Sr2HfZrO6 [Pm] by r2SCAN+rVV10 => theoretical smallest direct gap 4.080 eV